Computed values

Q: What does HSE06 (on a learned potential's structures, which DFT didn't relax again where its forces were small, with any size correction from that potential's own relaxations, and in HSE06's lattice) give for ZrHfScBa₃O₈F (Imma, no. 74)?
A: The migration barrier for interstitial H along the easiest path, by HSE06 is 0.46 eV.